DFT results

Pt4ZnAu3 (Fmm2, orthorhombic)
functional: r2SCAN+SOC
volume: 15.8 Å³ per atom

InSiS3, nanosheet
functional: r²SCAN
mean electron mass: 0.29 electron masses

T-yttrium tantalate
functional: r²SCAN
density: 7.472 g/cm³
mean distance to the nearest neighbour: 1.959 Å
lattice constant a: 5.203 Å
lattice constant c: 10.96 Å
mean distance from Y to its 8 nearest neighbours: 2.356 Å
observed: YTaO4 (phase not stated): density = 7.5 g/cm³ (Nb-activated phosphor)

KH3O2 (P2_1/c, monoclinic), neutral oxygen monovacancy (V(O)) (6-fold site), 24-atom cell, μ_i = μ_i(pure element)
functional: r²SCAN
defect formation energy: 3.90 eV

Ni2B (dinickel boride) (Pnma, orthorhombic), (001) slab, d_slab = 12.5 Å
functional: r2SCAN+rVV10
work function: 4.99 eV

LiIn2BiS2 (I-4m2)
functional: r²SCAN
calculated band gap: 0.00 eV

Hg4Po3Te (Pm-3m)
functional: PET-MAD-S 1.6 (machine-learned potential)
shear modulus (Hill average): 16.86 GPa
Young's modulus (Hill average): 45.21 GPa
highest zone-centre vibration of the computed cell: 105.3 cm⁻¹
energy of mixing from HgPo and HgTe in the Fm-3m structure: 3.450 meV/atom
Poisson's ratio (Hill average): 0.340
longitudinal speed of sound in a polycrystal: 2.538 km/s

Al4CO4 (aluminum tetraoxycarbide) (Cmc2_1, orthorhombic)
functional: WC
calculated widest gap near the Fermi level: 3.906 eV
calculated gap between filled and empty levels: 3.906 eV